Relaxed structures from a DFT study of SiHI2 adsorbed on Si-terminated PtSi(011) (axes b < a < c) precovered with 6.3 I per nm²

They can include metastable forms and reference structures, such as a clean host or a free molecule. Learned potentials proposed many of the starting structures, and made any amorphous part.

A slab (HI12Pt48Si49), relaxed in rev-vdW-DF2 with the first 48 atoms held:
110
Lattice="13.2958 0 0 -5.9615 11.8844 0 0 0 25" pbc="T T F"
Si 6.135 1.099 6
Si 12.101 1.52 6
Si 1.321 4.07 6
Si 7.286 4.491 6
Si -3.494 7.041 6
Si 2.472 7.462 6
Si 4.988 10.012 6
Si -2.342 10.433 6
Pt 3.877 0.831 6.859
Pt 8.06 2.352 6.859
Pt -0.938 3.802 6.859
Pt 3.245 5.323 6.859
Pt 7.544 6.773 6.859
Pt -1.569 8.294 6.859
Pt 2.729 9.744 6.859
Pt 6.912 11.265 6.859
Pt 10.164 0.376 7.21
Pt 1.167 1.826 7.21
Pt 5.35 3.347 7.21
Pt 9.648 4.797 7.21
Pt 0.535 6.318 7.21
Pt 4.834 7.768 7.21
Pt -4.279 9.289 7.21
Pt 0.019 10.739 7.21
Si 7.906 0.108 8.069
Si 10.422 2.658 8.069
Si 3.091 3.079 8.069
Si 5.607 5.629 8.069
Si -1.723 6.051 8.069
Si 0.793 8.601 8.069
Si 6.758 9.022 8.069
Si -4.021 11.572 8.069
Si 4.608 0.151 9.099
Si 7.124 2.701 9.099
Si -0.206 3.122 9.099
Si 2.31 5.672 9.099
Si 8.275 6.093 9.099
Si -2.505 8.643 9.099
Si 3.461 9.065 9.099
Si 5.977 11.615 9.099
Pt 0.567 0.984 9.958
Pt 4.866 2.433 9.958
Pt 9.049 3.955 9.958
Pt 0.051 5.405 9.958
Pt 4.234 6.926 9.958
Pt 8.533 8.376 9.958
Pt -0.58 9.897 9.958
Pt 3.719 11.347 9.958
Pt 6.941 0.465 10.276
Pt 11.164 1.974 10.289
Pt 2.14 3.431 10.271
Pt 6.37 4.929 10.279
Pt -2.684 6.401 10.285
Pt 1.54 7.906 10.257
Pt 5.809 9.383 10.254
Pt -3.268 10.874 10.28
Si 2.868 1.289 11.116
Si 8.913 1.666 11.111
Si -1.981 4.274 11.146
Si 4.132 4.618 11.085
Si 6.535 7.234 11.089
Si -0.704 7.594 11.103
Si 1.711 10.207 11.101
Si 7.793 10.562 11.106
Si -0.455 1.271 12.228
Si 0.744 4.61 12.221
Si 4.426 10.572 12.213
Si 5.534 1.655 12.274
Si 8.048 4.204 12.315
Si 3.245 7.179 12.26
Si 9.201 7.568 12.26
Si -1.589 10.133 12.26
Pt 0.934 6.924 13.033
Pt 5.234 8.376 12.994
Pt -3.961 9.87 13.016
Pt 0.413 11.291 13.02
Pt 10.534 0.99 13.074
Pt 1.54 2.429 13.051
Pt 5.7 3.956 13.08
Pt 10.03 5.34 13.099
Pt 3.594 0.47 13.233
Pt 7.859 1.935 13.235
Pt -1.194 3.438 13.24
Pt 3.027 4.898 13.158
Pt 7.249 6.385 13.204
Pt -1.746 7.866 13.225
Pt 2.489 9.376 13.185
Pt 6.701 10.883 13.192
Si 4.961 6.154 14.102
Si 7.426 8.705 14.117
Si 0.242 9.055 14.128
Si 3.779 2.78 14.15
Si 9.855 3.1 14.217
Si 2.875 11.572 14.222
Si 1.117 0.354 14.265
Si -0.717 5.615 14.268
I -2.723 6.968 15.676
I -2.819 11.032 15.687
I 7.045 0.991 15.776
I 4.006 10.381 16.128
I -0.118 1.016 16.352
I 0.485 4.974 16.377
I 4.221 6.554 16.431
I 3.888 2.727 16.64
Si 9.681 3.515 16.578
I 7.522 8.721 16.617
I 0.259 9.127 16.633
H 10.83 4.402 16.906
I 7.587 4.718 17.075
I 9.969 1.774 18.323

A slab (HI12Pt48Si49), relaxed in rev-vdW-DF2 with the first 48 atoms held:
110
Lattice="13.2958 0 0 -5.9615 11.8844 0 0 0 25" pbc="T T F"
Si 6.135 1.099 6
Si 12.101 1.52 6
Si 1.321 4.07 6
Si 7.286 4.491 6
Si -3.494 7.041 6
Si 2.472 7.462 6
Si 4.988 10.012 6
Si -2.342 10.433 6
Pt 3.877 0.831 6.859
Pt 8.06 2.352 6.859
Pt -0.938 3.802 6.859
Pt 3.245 5.323 6.859
Pt 7.544 6.773 6.859
Pt -1.569 8.294 6.859
Pt 2.729 9.744 6.859
Pt 6.912 11.265 6.859
Pt 10.164 0.376 7.21
Pt 1.167 1.826 7.21
Pt 5.35 3.347 7.21
Pt 9.648 4.797 7.21
Pt 0.535 6.318 7.21
Pt 4.834 7.768 7.21
Pt -4.279 9.289 7.21
Pt 0.019 10.739 7.21
Si 7.906 0.108 8.069
Si 10.422 2.658 8.069
Si 3.091 3.079 8.069
Si 5.607 5.629 8.069
Si -1.723 6.051 8.069
Si 0.793 8.601 8.069
Si 6.758 9.022 8.069
Si -4.021 11.572 8.069
Si 4.608 0.151 9.099
Si 7.124 2.701 9.099
Si -0.206 3.122 9.099
Si 2.31 5.672 9.099
Si 8.275 6.093 9.099
Si -2.505 8.643 9.099
Si 3.461 9.065 9.099
Si 5.977 11.615 9.099
Pt 0.567 0.984 9.958
Pt 4.866 2.433 9.958
Pt 9.049 3.955 9.958
Pt 0.051 5.405 9.958
Pt 4.234 6.926 9.958
Pt 8.533 8.376 9.958
Pt -0.58 9.897 9.958
Pt 3.719 11.347 9.958
Pt 6.954 0.466 10.26
Pt 11.174 1.956 10.28
Pt 2.13 3.441 10.287
Pt 6.346 4.946 10.319
Pt -2.673 6.401 10.262
Pt 1.555 7.899 10.284
Pt 5.803 9.376 10.288
Pt -3.267 10.905 10.282
Si 2.857 1.319 11.148
Si 8.936 1.649 11.105
Si -1.945 4.258 11.106
Si 4.104 4.623 11.137
Si -0.689 7.595 11.089
Si 1.72 10.207 11.089
Si 7.782 10.564 11.115
Si 6.508 7.248 11.154
Si 5.569 1.647 12.211
Si 8.012 4.227 12.239
Si 9.229 7.579 12.196
Si -0.45 1.203 12.256
Si 0.719 4.618 12.263
Si 3.214 7.162 12.293
Si -1.561 10.156 12.268
Si 4.39 10.525 12.258
Pt 10.483 0.938 13.013
Pt 1.498 2.36 12.998
Pt 10.012 5.399 13.021
Pt 5.184 8.29 13.046
Pt -3.882 9.896 13.032
Pt 0.423 11.344 13.025
Pt 5.72 3.92 13.146
Pt 0.872 6.918 13.079
Pt 3.66 0.457 13.232
Pt 7.856 1.954 13.206
Pt -1.264 3.431 13.233
Pt 3.064 4.944 13.232
Pt -1.787 7.874 13.172
Pt 2.427 9.346 13.195
Pt 6.735 10.833 13.231
Pt 7.3 6.412 13.259
Si 1.42 0.133 14.149
Si -1.034 5.731 14.129
Si 0.153 9.119 14.116
Si 2.632 11.657 14.12
Si 9.622 3.309 14.243
Si 5.074 6.093 14.225
Si 7.88 8.52 14.325
Si 4.308 2.46 14.459
I 2.174 3.686 15.585
I 11.692 2.062 15.679
I 5.917 9.686 15.702
I -3.866 8.01 16.225
I 8.547 4.081 16.371
I -0.452 9.62 16.463
I 5.381 1.758 16.602
I -0.808 5.66 16.612
Si 4.68 6.118 16.592
I 2.906 11.566 16.599
I 1.482 0.149 16.664
H 4.414 4.714 17.004
I 2.696 7.495 17.057
I 6.402 6.751 18.26

A slab (HI12Pt48Si49), relaxed in rev-vdW-DF2 with the first 48 atoms held:
110
Lattice="13.2958 0 0 -5.9615 11.8844 0 0 0 25" pbc="T T F"
Si 6.135 1.099 6
Si 12.101 1.52 6
Si 1.321 4.07 6
Si 7.286 4.491 6
Si -3.494 7.041 6
Si 2.472 7.462 6
Si 4.988 10.012 6
Si -2.342 10.433 6
Pt 3.877 0.831 6.859
Pt 8.06 2.352 6.859
Pt -0.938 3.802 6.859
Pt 3.245 5.323 6.859
Pt 7.544 6.773 6.859
Pt -1.569 8.294 6.859
Pt 2.729 9.744 6.859
Pt 6.912 11.265 6.859
Pt 10.164 0.376 7.21
Pt 1.167 1.826 7.21
Pt 5.35 3.347 7.21
Pt 9.648 4.797 7.21
Pt 0.535 6.318 7.21
Pt 4.834 7.768 7.21
Pt -4.279 9.289 7.21
Pt 0.019 10.739 7.21
Si 7.906 0.108 8.069
Si 10.422 2.658 8.069
Si 3.091 3.079 8.069
Si 5.607 5.629 8.069
Si -1.723 6.051 8.069
Si 0.793 8.601 8.069
Si 6.758 9.022 8.069
Si -4.021 11.572 8.069
Si 4.608 0.151 9.099
Si 7.124 2.701 9.099
Si -0.206 3.122 9.099
Si 2.31 5.672 9.099
Si 8.275 6.093 9.099
Si -2.505 8.643 9.099
Si 3.461 9.065 9.099
Si 5.977 11.615 9.099
Pt 0.567 0.984 9.958
Pt 4.866 2.433 9.958
Pt 9.049 3.955 9.958
Pt 0.051 5.405 9.958
Pt 4.234 6.926 9.958
Pt 8.533 8.376 9.958
Pt -0.58 9.897 9.958
Pt 3.719 11.347 9.958
Pt 6.947 0.465 10.254
Pt 11.172 1.955 10.256
Pt 2.128 3.441 10.271
Pt 6.358 4.945 10.322
Pt -2.67 6.388 10.27
Pt 1.533 7.909 10.28
Pt 5.818 9.37 10.263
Pt -3.265 10.912 10.261
Si 2.856 1.323 11.149
Si 8.921 1.669 11.081
Si -1.932 4.243 11.142
Si 4.108 4.619 11.092
Si -0.724 7.609 11.146
Si 1.724 10.21 11.08
Si 7.769 10.584 11.12
Si 6.569 7.224 11.19
Si 5.568 1.667 12.193
Si 3.172 7.177 12.231
Si 9.245 7.571 12.204
Si -0.457 1.214 12.274
Si 7.987 4.261 12.273
Si 0.693 4.633 12.262
Si -1.531 10.166 12.271
Si 4.421 10.547 12.26
Pt 5.18 8.318 12.925
Pt -3.868 9.944 12.948
Pt 10.491 0.985 12.975
Pt 1.492 2.365 12.972
Pt 10.007 5.4 13.015
Pt 0.443 11.349 13.033
Pt 5.683 3.947 13.115
Pt 3.004 4.931 13.139
Pt 0.859 6.968 13.053
Pt 3.703 0.473 13.226
Pt 7.831 1.954 13.193
Pt 2.449 9.358 13.182
Pt -1.256 3.423 13.324
Pt -1.794 7.916 13.303
Pt 6.749 10.845 13.281
Pt 7.274 6.459 13.423
Si 1.468 0.171 14.143
Si 9.675 3.217 14.143
Si -0.961 5.734 14.136
Si 4.88 6.178 14.096
Si 2.682 11.657 14.078
Si 0.212 9.154 14.169
Si 7.885 8.624 14.279
Si 4.474 2.399 14.525
I 2.417 3.605 15.57
I 12.022 2.247 15.871
I -3.362 8.222 15.879
I 6.247 9.795 15.887
Si 9.418 4.037 16.354
I 7.348 5.496 16.429
I 4 6.838 16.382
H 10.486 5.049 16.54
I -0.205 5.867 16.539
I 3.167 11.472 16.504
I 5.747 1.86 16.602
I -0.144 9.715 16.564
I 1.794 0.158 16.654
I 9.184 2.915 18.561

A slab (HI12Pt48Si49), relaxed in rev-vdW-DF2 with the first 48 atoms held:
110
Lattice="13.2958 0 0 -5.9615 11.8844 0 0 0 25" pbc="T T F"
Si 6.135 1.099 6
Si 12.101 1.52 6
Si 1.321 4.07 6
Si 7.286 4.491 6
Si -3.494 7.041 6
Si 2.472 7.462 6
Si 4.988 10.012 6
Si -2.342 10.433 6
Pt 3.877 0.831 6.859
Pt 8.06 2.352 6.859
Pt -0.938 3.802 6.859
Pt 3.245 5.323 6.859
Pt 7.544 6.773 6.859
Pt -1.569 8.294 6.859
Pt 2.729 9.744 6.859
Pt 6.912 11.265 6.859
Pt 10.164 0.376 7.21
Pt 1.167 1.826 7.21
Pt 5.35 3.347 7.21
Pt 9.648 4.797 7.21
Pt 0.535 6.318 7.21
Pt 4.834 7.768 7.21
Pt -4.279 9.289 7.21
Pt 0.019 10.739 7.21
Si 7.906 0.108 8.069
Si 10.422 2.658 8.069
Si 3.091 3.079 8.069
Si 5.607 5.629 8.069
Si -1.723 6.051 8.069
Si 0.793 8.601 8.069
Si 6.758 9.022 8.069
Si -4.021 11.572 8.069
Si 4.608 0.151 9.099
Si 7.124 2.701 9.099
Si -0.206 3.122 9.099
Si 2.31 5.672 9.099
Si 8.275 6.093 9.099
Si -2.505 8.643 9.099
Si 3.461 9.065 9.099
Si 5.977 11.615 9.099
Pt 0.567 0.984 9.958
Pt 4.866 2.433 9.958
Pt 9.049 3.955 9.958
Pt 0.051 5.405 9.958
Pt 4.234 6.926 9.958
Pt 8.533 8.376 9.958
Pt -0.58 9.897 9.958
Pt 3.719 11.347 9.958
Pt 6.941 0.473 10.282
Pt 11.169 1.952 10.264
Pt 2.153 3.449 10.33
Pt 6.363 4.956 10.304
Pt -2.689 6.403 10.269
Pt 1.534 7.903 10.257
Pt 5.834 9.393 10.33
Pt -3.288 10.885 10.334
Si 2.86 1.298 11.145
Si 8.928 1.653 11.092
Si -1.953 4.261 11.068
Si -0.71 7.604 11.065
Si 1.725 10.215 11.094
Si 4.129 4.636 11.161
Si 6.541 7.237 11.189
Si 7.802 10.546 11.235
Si -0.452 1.242 12.206
Si 3.144 7.182 12.159
Si 9.216 7.526 12.188
Si -1.597 10.162 12.243
Si 5.545 1.639 12.271
Si 8.019 4.189 12.264
Si 0.705 4.618 12.268
Si 4.428 10.547 12.268
Pt 10.508 0.975 13.038
Pt 5.654 3.898 12.998
Pt 10.028 5.35 13.035
Pt 0.845 6.933 13.006
Pt 5.119 8.259 12.963
Pt 1.519 2.454 13.13
Pt -3.944 9.741 13.08
Pt 0.4 11.319 13.071
Pt 3.653 0.539 13.232
Pt 7.835 1.906 13.193
Pt -1.241 3.409 13.166
Pt -1.783 7.857 13.175
Pt 2.437 9.37 13.203
Pt 2.98 4.972 13.259
Pt 7.333 6.435 13.315
Pt 6.75 10.985 13.335
Si 9.78 3.141 14.111
Si -1.004 5.702 14.105
Si 0.137 9.105 14.097
Si 2.683 11.66 14.125
Si 3.739 2.87 14.224
Si 4.42 6.5 14.436
Si 0.779 0.697 14.548
Si 8.13 8.329 14.562
I -3.198 11.201 15.605
I 6.351 5.334 15.745
I 6.296 9.643 15.785
I 3.088 7.613 16.252
I 9.412 3.489 16.54
I -0.323 5.376 16.451
I -0.249 9.359 16.544
Si 3.86 2.58 16.606
I 9.447 7.557 16.563
I 3.226 11.468 16.557
I -0.308 1.495 16.653
H 2.719 1.72 17.01
I 5.959 1.431 17.173
I 3.531 4.42 18.232

A slab (I10Pt48Si48), relaxed in rev-vdW-DF2 with the first 48 atoms held:
106
Lattice="13.2958 0 0 -5.9615 11.8844 0 0 0 25" pbc="T T F"
Si 6.135 1.099 6
Si 12.101 1.52 6
Si 1.321 4.07 6
Si 7.286 4.491 6
Si -3.494 7.041 6
Si 2.472 7.462 6
Si 4.988 10.012 6
Si -2.342 10.433 6
Pt 3.877 0.831 6.859
Pt 8.06 2.352 6.859
Pt -0.938 3.802 6.859
Pt 3.245 5.323 6.859
Pt 7.544 6.773 6.859
Pt -1.569 8.294 6.859
Pt 2.729 9.744 6.859
Pt 6.912 11.265 6.859
Pt 10.164 0.376 7.21
Pt 1.167 1.826 7.21
Pt 5.35 3.347 7.21
Pt 9.648 4.797 7.21
Pt 0.535 6.318 7.21
Pt 4.834 7.768 7.21
Pt -4.279 9.289 7.21
Pt 0.019 10.739 7.21
Si 7.906 0.108 8.069
Si 10.422 2.658 8.069
Si 3.091 3.079 8.069
Si 5.607 5.629 8.069
Si -1.723 6.051 8.069
Si 0.793 8.601 8.069
Si 6.758 9.022 8.069
Si -4.021 11.572 8.069
Si 4.608 0.151 9.099
Si 7.124 2.701 9.099
Si -0.206 3.122 9.099
Si 2.31 5.672 9.099
Si 8.275 6.093 9.099
Si -2.505 8.643 9.099
Si 3.461 9.065 9.099
Si 5.977 11.615 9.099
Pt 0.567 0.984 9.958
Pt 4.866 2.433 9.958
Pt 9.049 3.955 9.958
Pt 0.051 5.405 9.958
Pt 4.234 6.926 9.958
Pt 8.533 8.376 9.958
Pt -0.58 9.897 9.958
Pt 3.719 11.347 9.958
Pt 6.934 0.471 10.272
Pt 11.172 1.982 10.283
Pt 2.138 3.423 10.314
Pt 6.364 4.932 10.271
Pt -2.675 6.403 10.283
Pt 1.54 7.903 10.292
Pt 5.81 9.398 10.273
Pt -3.271 10.875 10.287
Si 2.855 1.282 11.125
Si 8.924 1.657 11.083
Si 4.131 4.613 11.095
Si 6.524 7.243 11.079
Si -0.695 7.577 11.115
Si 1.707 10.215 11.091
Si -1.957 4.279 11.16
Si 7.794 10.572 11.152
Si -0.454 1.253 12.229
Si 0.731 4.579 12.228
Si 9.179 7.561 12.235
Si -1.582 10.139 12.247
Si 5.554 1.635 12.288
Si 8.009 4.188 12.282
Si 3.219 7.157 12.268
Si 4.396 10.569 12.267
Pt 10.521 0.994 13.047
Pt 9.972 5.337 13.005
Pt 5.203 8.376 13.03
Pt -3.967 9.818 13.001
Pt 5.688 3.95 13.063
Pt 0.9 6.867 13.117
Pt 0.417 11.296 13.065
Pt 3.631 0.471 13.192
Pt 7.847 1.9 13.183
Pt 1.511 2.372 13.164
Pt 3.024 4.874 13.18
Pt 7.218 6.393 13.181
Pt -1.764 7.899 13.184
Pt 2.452 9.335 13.165
Pt -1.191 3.448 13.287
Pt 6.678 10.886 13.256
Si 9.813 3.141 14.126
Si 4.953 6.142 14.109
Si 7.416 8.712 14.121
Si 0.202 9.053 14.131
Si 2.693 11.628 14.101
Si 3.811 2.742 14.157
Si 0.795 0.5 14.512
Si -0.474 5.438 14.502
I -2.551 6.669 15.606
I -3.111 11.142 15.614
I 4.233 6.641 16.414
I 3.449 11.08 16.388
I 4.483 2.603 16.544
I 8.994 3.305 16.467
I -0.371 1.121 16.626
I 0.715 4.905 16.628
I 7.671 8.453 16.596
I -0.017 9.335 16.604
